Simulation summary

α-quartz SiO2(10-10) with 7.6 vicinal silanols per nm², etch step (*O)3Si(OH) + HF(g) + HF(g) → (*O)3SiF + HF(g) + H2O(g) (HF replacing OH, with a second HF as the proton's relay), 1.31 nm² cell / HSE06-D3(BJ)//r²SCAN+rVV10 (remark: not checked against measurements) / combined adsorption energy E_ads of both molecules in the pre-reaction complex (negative if favourable) -1.11 eV / energy of the separated products relative to the separated reactants 0.06 eV / ΔE (separated reactants → adsorbed products) -0.92 eV / combined desorption energy of the two volatile products 0.98 eV
amorphous In-Zn oxide (In:Zn = 1:5), O atom (bonded to 4 Zn; 2.82 Å from the defect) at interstitial H (charge -1; as a hydroxyl; nearest metals Zn at 2.4 Å, Zn at 2.5 Å, Zn at 2.5 Å, Zn at 2.5 Å and Zn at 2.6 Å) / HSE06 on r²SCAN geometries (remark: such values missed their lab check; a learned potential made the glass; it may ionize in a larger cell; metals trap two of the electrons, and in HSE06 such forms are almost never as stable as charge +1; the sign means little, as η is near 1) / ¹⁷O C_Q 2.44 MHz
surface reaction Mo(CH2CHCH2)4* + H* ⟶ Mo(CH2CHCH2)3* + CH3CHCH2* on the Mo(110) slab / optB88-vdW//rev-vdW-DF2 (remark: this method puts whole depositions too far uphill) / surface reaction energy ΔE, each adsorbate in its own cell -3.47 eV
Br-covered Pt(111) at a coverage of 7.5 Br atoms/nm², starting from the clean surface, reaction 1/2 Br2(g) → Br(surface), 0.80 nm² cell / r²SCAN+rVV10 (remark: this method missed its lab check; a rebuilt layer, which a real surface needn't reach; r2SCAN+rVV10's magnetism here may be an artefact) / average reaction energy from zero to this coverage -1.45 eV / average ΔE of reaction over the coverage range from 5.0 per nm² to the present coverage -1.09 eV
gas-phase reaction RhCp(cod) → Rh(cod) + Cp, cod: 1,5-cyclooctadiene / ωB97M-V//PBE0-D3(BJ) (remark: not checked against measurements; unsure, as CCSD(T) disagrees) / BDE_298 388.5 kJ/mol / ΔG_r at 298 K and 1 bar 327 kJ/mol / ΔG_r at 500 K and 1 bar 284 kJ/mol / ΔG_r at 700 K and 1 bar 242 kJ/mol
orthorhombic PdSi (Pnma), stoichiometric crystal / r²SCAN + transition-state theory with r²SCAN vibrations (remark: this method missed its lab check on diffusion in compounds; a lower path may exist) / activation energy for net-transport (not tracer) diffusion of Si along the a axis at 300 °C 1.90 eV / log10 D_Si (cm²/s) at 100 °C, ∥ a, net transport, not tracer -27.2 / log10 D_Si (cm²/s) at 300 °C, ∥ a, net transport, not tracer -18.2 / log10 D_Si (cm²/s) at 400 °C, ∥ a, net transport, not tracer -15.7 / a-axis diffusion prefactor D_0 for net transport of silicon, not tracer 0.03 cm²/s / ΔV* for Si diffusion ∥ a (net transport, not tracer) 0.89 atomic volumes
otherwise clean Si(001)-2×1 with one C atom occupying the closest equivalent top site that is not bonded to the site, reaction SiH2* → SiH* + H* (decomposition of an adsorbed fragment; the group's H moves to a surface Si atom that is two bonds from its site) bridging the two atoms of one dimer (Si and Si), 2.36 nm² cell / transition-state theory on rev-vdW-DF2//r²SCAN+rVV10 (remark: r2SCAN+rVV10 missed its lab check on barriers; the path was followed in a higher electronic state) / log10 k (k in s⁻¹) at 400 °C 5.7 / log10 k (k in s⁻¹) at 600 °C 7.3 / log10 k (k in s⁻¹) at 800 °C 8.4 / log10 k (k in s⁻¹) at 1000 °C 9.1
amorphous-phase Ga2O3, O atom (neighbours Ga at 1.87 Å (which has 3 O), Ga at 1.87 Å (4 O), Ga at 1.94 Å (5 O); 2.42 Å from the defect) at an O vacancy (charge 0; the missing O was bonded to 3 Ga; nearest metals Ga at 1.3 Å, Ga at 1.7 Å, Ga at 3.0 Å, Ga at 3.2 Å and Ga at 3.3 Å) / LAK ΔSCF on r²SCAN geometries (remark: not checked against measurements; a learned potential made the glass; includes a lasting rearrangement of the glass) / O 1s core-level binding energy shift relative to the O average in the defect-free film 0.49 eV
gas-phase dissociation GeMe3(OPh) → GeMe2(OPh) + CH3 / r²SCAN-D4//ωB97X-D3(BJ) (remark: not checked against measurements) / bond strength (BDE, 0 K) 3.11 eV
reaction of AlF3 with SiHCl3 to form Al(SiCl3)F2 and HF in the gas phase / ωB97X-D3(BJ) / Al–F bond distance (reacting bond, first reactant) 1.64 Å / Mayer bond order of the reacting Al-F bond in the first reactant 1.15 / Hirshfeld atomic charge on aluminum in reactant 1 0.86 e / H–Si bond length (reacting bond, second reactant) 1.47 Å / second-reactant Mayer bond order for the H–Si bond that undergoes reaction 0.94
HfNBr adsorbed on Hf/N-terminated HfN(100) / rev-vdW-DF2 (remark: this method missed its lab check) / formation energy relative to Hf(s), HBr(g), NH3(g) and H2(g) -2.52 eV
gaseous [Cu(triaz)]2, triaz: 1,3-diisopropyltriazenido / PBE0-D3(BJ) / dipole moment of the molecule, μ 0.00 D / energy of the highest occupied molecular orbital -5.52 eV / calculated E_gap (HOMO-LUMO) 4.50 eV / zero-point vibrational energy 1078.8 kJ/mol / standard molar entropy at 298 K 705 J/(mol K) / harmonic IR peak position of the most intense band 1512 cm^-1
diamond cubic Si (Fd-3m), B on Si's site next to a vacancy of Si, charge 0, Cs symmetry, local vibrational mode: the 2nd highest of 2 / r²SCAN / vibrational frequency in the harmonic approximation 693 cm^-1 / harmonic vibrational frequency (64-site supercell, single k-point) 681 cm^-1 / ω_harm (defect B: ¹¹B → ¹⁰B) 720 cm^-1 / wavenumber ν̃ in the harmonic approximation (Si-30 replacing one Si-28 atom 2.03 Å away from the defect's B) 690 cm^-1
reactant-side complex (gas-phase oxidative addition, Rh(CH2CHCH2)(CO) + CH3CH2I → Rh(CH2CHCH2)(C2H5)I(CO)), singlet / PW6B95-D3(BJ)//ωB97X-D3(BJ) (remark: not checked against measurements) / H − H(separated reactants) at 298 K -98.8 kJ/mol
atomic F adsorbed on hydroxylated rutile SnO2(110), with 4.7 terminal OH and 4.7 bridging OH per nm², coverage 0.78 per nm² / HSE06-D3//r²SCAN+rVV10 (remark: not checked against measurements; depends on the slab's thickness; at best metastable, as a reacted form is lower in r2SCAN+rVV10) / energy of adsorption, negative when adsorption is favorable -0.95 eV / energy of adsorption from half an isolated F2 molecule -0.17 eV
gaseous BCl2(OH2)⁺, singlet, cation of: aquadichloroboron / ωB97X-D3(BJ) / B partial atomic charge (Hirshfeld) 0.28 e / Hirshfeld (stockholder) charge of each Cl atom 0.08 e / Hirshfeld charge on the aqua ligand 0.55 e
wurtzite AlN with Sc on 16.7% of the cation sites, (0001) film at 0% biaxial strain, one quasi-random Al40Sc8N48 cell / PBEsol (remark: the same calculation in HSE06 missed its lab check) / calculated bandgap (counting any defect levels) 3.7 eV
gas-phase dissociative ionization e⁻ + GeH2Ph → GeHPh⁺ + H + 2 e⁻ / PBE0-D3(BJ)//ωB97X-D3(BJ) (remark: not checked against measurements) / thermochemical reaction threshold ΔE(0 K) 10.18 eV
the reaction CH3C(C)CH* → CH3CC* + CH* on Al-terminated RuAl(100) / r²SCAN+rVV10//rev-vdW-DF2 (remark: the same calculation in rev-vdW-DF2 missed its lab check) / energy barrier for the surface reaction from the adsorbed initial state 1.68 eV
gaseous Rh(MeCp)⁺, doublet, cation of: (methylcyclopentadienyl)rhodium / ωB97X-D3(BJ) / shortest central atom–ligand distance d(Rh–C) 2.113 Å / longest Rh–C distance from the central atom to a ligand 2.207 Å
gas-phase reaction Hf(MeCp)Cl3 → Hf(MeCp)Cl2 + Cl / ωB97M-V//PBE0-D3(BJ) (remark: not checked against measurements) / BDE_298 490.5 kJ/mol / ΔG_r at 298 K and 1 bar 448 kJ/mol / ΔG_r at 500 K and 1 bar 419 kJ/mol / ΔG_r at 700 K and 1 bar 391 kJ/mol
gaseous Zn(OMe)⁻, singlet, anion of: methoxozinc / ωB97X-D3(BJ) / ZPE 1.061 eV / lowest vibrational frequency in the harmonic approximation 74 cm^-1 / highest harmonic vibrational frequency 2876 cm^-1
gaseous [CuBr]2, name: copper monobromide dimer / ωB97X-D3(BJ) / R_Cu–Cu 2.422 Å / minimum Cu-Br distance 2.376 Å
dissociative electron attachment to gas-phase ScF2 yielding ScF⁻ + F / PBE0-D3(BJ)//ωB97X-D3(BJ) (remark: not checked against measurements) / thermochemical reaction threshold ΔE(0 K) 5.54 eV